| crystal | system | theory | remark | Zr 3d binding energy shift relative to the average inside the defect-free amorphous Hf$_{0.5}$Zr$_{0.5}$O$_2$ [eV] | Zr 3d ΔBE (initial-state part, ref. mean BE inside a-Hf$_{0.5}$Zr$_{0.5}$O$_2$ without the defect) [eV] | final-state shift ΔE$_{FS}$(Zr 3d) vs. the mean line inside a-Hf$_{0.5}$Zr$_{0.5}$O$_2$ without the defect [eV] |
|---|---|---|---|---|---|---|
| amorphous Hf0.5Zr0.5O2 on amorphous SiO2 | Zr atom (bonded to 6 O at 2.03 to 2.63 Å; 4.4 Å from the defect's centre; 6.0 Å into the amorphous Hf0.5Zr0.5O2 from the interface) at interstitial H (charge +1; 4.6 Å into the amorphous Hf0.5Zr0.5O2 from the interface) in a stack | PBEsol ΔSCF on HSE06 geometries | atoms' shifts narrowly missed their lab check; one small model of the interface | 0.40 | 0.47 | -0.07 |